Computed values

amorphous TiO2 with 4.1 OH per nm², H2 adsorbed on a full inhibitor layer of butylphosphonic acid (bound by BuPO3H2 + OH* → PC4H10O3* + H2O; 3.4 per nm²), 1.46 nm² cell / transition-state theory on rev-vdW-DF2//r2SCAN+rVV10 (remark: r2SCAN+rVV10 missed its lab check on layers' densities and losses; one patch of a glass that a learned potential made) / activation energy of non-dissociative desorption at 250 °C (Arrhenius) 0.01 eV / log10 k_des (k_des in s⁻¹) for desorption of the intact molecule at 150 °C 12.0 / log10 k_des (k_des in s⁻¹) for desorption of the intact molecule at 250 °C 12.0 / log10 k_des (k_des in s⁻¹) for desorption of the intact molecule at 350 °C 12.0 / log10 k_des (k_des in s⁻¹) for desorption of the intact molecule at 450 °C 12.0
interstitial H in amorphous In-Ga-Zn oxide (In:Ga:Zn = 1:3:2), charge -1, with H bonded to Ga at 1.55 Å, and 2.33 Å from the nearest O / DFT-r2SCAN (remark: a learned potential made the glass; this method's wavenumbers just missed their lab check) / highest hydrogen mode frequency, harmonic 1942 cm-1 / net charge on H by Bader partitioning -0.37 e
single Mo atom adsorbed at a close-packed step of Cu(100) / transition-state theory on PBEsol with r2SCAN+rVV10's prefactor (remark: the same calculation in r2SCAN+rVV10 missed its lab check on barriers; the adatom is metastable, as it's lower once it enters or rearranges the surface) / hop frequency per pathway for crossing the descending step at 25 °C 3e-06 s⁻¹ / hop frequency per pathway for crossing the descending step at 100 °C 0.013 s⁻¹ / hop frequency per pathway for crossing the descending step at 250 °C 170 s⁻¹ / hop frequency per pathway for crossing the descending step at 400 °C 34000 s⁻¹
gaseous NH2Br / PBE0-D3(BJ) / N-H internuclear separation (center-ligand) 1.016 Å / N-Br internuclear separation (center-ligand) 1.885 Å / partial charge on the central N from IAO population analysis -0.73 e / Q_Bader of the central N -0.86 e
Bi on Ga's site in free-standing monolayer GaS / r2SCAN+rVV10 (remark: a lower bound, as the guest's own compounds aren't counted; not checked against measurements) / formation energy of the neutral defect (Ga-rich, Bi from solid Bi) 2.73 eV / formation energy of the neutral defect (S-rich, Bi from solid Bi) 1.27 eV
Al2 Cu1 [I4/mcm], free-standing (101) slab, 3 nm thick,, 48 atomic layers, both faces Al-terminated and cut 0.34 Å above the next Cu layer, 300 K, current along [1-1-1], by projection on atomic spheres / DFT-r2SCAN / fraction of the ballistic conductance carried by layer 19 from the top (Al) 1.4 % / fraction of the ballistic conductance carried by layer 20 from the top (Cu) 3.5 % / fraction of the ballistic conductance carried by layer 21 from the top (Al) 1.5 % / fraction of the ballistic conductance carried by layer 22 from the top (Al) 1.5 % / fraction of the ballistic conductance carried by layer 23 from the top (Cu) 3.6 % / fraction of the ballistic conductance carried by layer 24 from the top (Al) 1.5 %
gas-phase oxidative addition Ru(C2H5)Cp(CO) + CH3OH → RuH(C2H5)(CH3O)Cp(CO) / r2SCAN-D4//ωB97X-D3(BJ) (remark: the same calculation in ωB97M-V missed its lab check on activation energies) / activation enthalpy ΔH‡ at 298 K for the singlet pathway from isolated reactants 59.3 kJ/mol
Si [Fd-3m], recoiling Si atom, bonded to 4 Si, 144-atom cell at 0 K, kicked along [0.72 1 0.27], 24° from pointing at a bonded neighbour, on a line that passes 1.0 Å from the Si atom 2.1 Å ahead, one trajectory after a recoil of 20.6 eV / r2SCAN molecular dynamics / displacement of the primary knock-on atom from its lattice site at 3.82 fs 0.45 Å / displacement of the primary knock-on atom from its lattice site at 4.81 fs 0.56 Å / displacement of the primary knock-on atom from its lattice site at 8.03 fs 0.89 Å / displacement of the primary knock-on atom from its lattice site at 12.13 fs 1.19 Å / displacement of the primary knock-on atom from its lattice site at 16.86 fs 1.46 Å / displacement of the primary knock-on atom from its lattice site at 24.34 fs 1.84 Å
the gas-phase dissociation SiH3(NEtMe) → SiH3 + NEtMe / PBE0-D3(BJ)//ωB97X-D3(BJ) (remark: not checked against measurements) / D_0 3.57 eV
β-Si3N4 [P63/m], B on Si's site next to O on N's site, charge 0, on the N site with 3 Si at 1.73 Å / DFT-r2SCAN (remark: such values missed their lab check) / N 1s binding energy shift relative to defect-free bulk in the initial-state approximation (single atom 3.8 Å from the defect centre) -0.11 eV / N 1s binding energy shift relative to defect-free bulk in the initial-state approximation (single atom 3.9 Å from the defect centre) -0.16 eV
decomposition of adsorbed Ta(NH3)Cl2 to adsorbed Ta(NH2)Cl2 and adsorbed H on the nitrogen-terminated (10-11) face of ε-TaN / harmonic transition-state theory on rev-vdW-DF2 (remark: this method missed its lab check on barriers) / log10(k_1/s⁻¹), forward step, T = 200 °C 6.5 / log10(k_1/s⁻¹), forward step, T = 300 °C 7.5 / log10(k_1/s⁻¹), forward step, T = 400 °C 8.2 / log10 of the backward rate constant in site⁻¹ s⁻¹ at 300 °C and unit coverages -4.8
gas-phase dissociative electron attachment e⁻ + OMCTS → C8H23O4Si4⁻ (SMILES [CH2][Si]1(C)O[Si](C)(C)O[Si](C)(C)O[Si](C)(C)O1) + H, parent molecule: octamethylcyclotetrasiloxane / r2SCAN-D4//ωB97X-D3(BJ) (remark: not checked against measurements) / 0 K thermochemical threshold energy 2.90 eV
SiCl3OC(CH3)(CHC(CH3)(O))* → SiCl2OC(CH3)(CHC(CH3)(O))* + Cl* on Si-terminated NiSi2(111) / RPBE//rev-vdW-DF2 (remark: a lower, chelated state may have been missed) / forward activation barrier from the adsorbed reactant 1.22 eV
Si–O bond breaking mediated by two HF in the SiO2 model compound Si(OH)F2-OSiH3 in water, 3 further explicit waters, etchant at 1 mol/L, its parts already together, associative path / ωB97M-V/SMD//B3LYP-D4 (remark: this method missed its lab check) / ΔG of the reactant complex vs. separated reactants (25 °C) 31.7 kJ/mol / Gibbs free energy change at 25 °C from the separated reactants to transition state 1 (Si-F bond-forming step) 36.3 kJ/mol / relative Gibbs energy of intermediate 1 (adduct, 25 °C, separated reactants = 0) 15.9 kJ/mol / Gibbs free energy of TS2 (2 H transfers) relative to the separated reactants at 25 °C 30.6 kJ/mol / free energy of intermediate 2 (an adduct) with respect to the isolated reactants at 25 °C 29.6 kJ/mol / Gibbs energy of the fourth transition state relative to the separated reactants (Si-F forms and H transfer, 25 °C) 24.0 kJ/mol
surface dissociation step HCHO* + * → HCO* + H* on Co/Si-terminated CoSi(100) / RPBE//rev-vdW-DF2 (remark: not checked against measurements) / reaction energy with each species adsorbed separately 0.11 eV
gaseous PMe, name: methylphosphorus / ωB97X-D3(BJ) / phosphorus–carbon distance 1.834 Å
Ni monomer on bare TiN(100), unreacted with the surface / r2SCAN+rVV10 (remark: this method missed its lab check) / adatom binding energy E_b, free-atom reference (positive = bound) 2.66 eV
the gas-phase reaction HfF4(NMe3) → HfF4 + NMe3 / r2SCAN-D4//PBE0-D3(BJ) (remark: not checked against measurements) / enthalpy of bond dissociation at 298 K 112.2 kJ/mol
bare amorphous InGaZnO4, surface O atom (bonded to Ga, and to Si of the adsorbate; 0.2 Å above the adsorbate-free surface's top heavy atom) beside reacted SiH4 (split into SiH3 (on O) and H (on Ga)), coverage 0.86 per nm² / r2SCAN on r2SCAN+rVV10 geometries (remark: one small patch, and a learned potential made the glass; other products may be lower) / Bader charge on O in the ground state -1.46 e / Bader charge of O with the core hole (hole charge included) -0.83 e
the gas-phase dissociation AlMe(nPr) → AlMe + nPr / CCSD(T)//ωB97X-D3(BJ) (remark: not checked against measurements) / D_0 1.62 eV
amorphous In-Ga-Zn-O (In:Ga:Zn = 1:3:6), Ga atom (bonded to 4 O at 1.80 to 1.87 Å) (the 3rd highest in coupling of 4 such), defect-free, quenched sample 3 / DFT-r2SCAN (remark: such values missed their lab check; a learned potential made the glass; the sign means little, as η is near 1) / C_Q(⁷¹Ga) 12.5 MHz / EFG asymmetry parameter η 0.93
SiO2 on Si(001) (model 2), Si atom (bonded to 1 H at 1.49 Å and 3 Si at 2.36 to 2.39 Å; bonded to the added H; 2.5 Å into the Si from the interface) at a regular Si-Si bond with added 2 H (charge 0; 1.3 Å into the Si from the interface) in a stack / r2SCAN ΔSCF on HSE06 geometries (remark: atoms' shifts narrowly missed their lab check; one small model of the interface; atoms move off their sites; the named bond stays whole, and another breaks; the frozen core made Si's shifts 12% too large in test molecules) / defect-induced shift in the Si 2p binding energy of the same atom 0.11 eV
aqueous-phase [In(H2PO4)2(H2O)4]+, octahedral, singlet, ligand bound by 2 phosphoryl O, protonated at phosphoryl O ×4; ligand, in any protonation state: phosphate / B3LYP-D4/C-PCM with no outer waters / bond length from In to the ligand's phosphoryl O 2.128 Å / shortest In–OH2 bond length 2.216 Å / In–H2O bond length (max) 2.245 Å
hydrogenated amorphous silicon carbonitride (SiCN:H) with 39% H (modelled as Si36N22C28H54), one HCl molecule, at one cell's bottleneck, in a ring of 9 Si, 6 C and 3 N atoms, centred 2.03 Å from the nearest atom of the undisturbed glass, closest contact H to C 1.95 Å, at the transition state / r2SCAN+rVV10 (remark: the glass is a bond-switching model; for the intact gas, which may also react with the glass; the top is approximate, as no saddle converged) / highest harmonic frequency of the guest (host atoms fixed) 2150 cm-1 / 2nd highest harmonic vibrational wavenumber of the guest in the rigid glass 680 cm-1 / 3rd highest harmonic frequency of the guest (host atoms fixed) 630 cm-1 / harmonic wavenumber ν̃ of the 4th highest guest mode in a rigid glass matrix 230 cm-1 / harmonic wavenumber ν̃ of the 5th highest guest mode in a rigid glass matrix 140 cm-1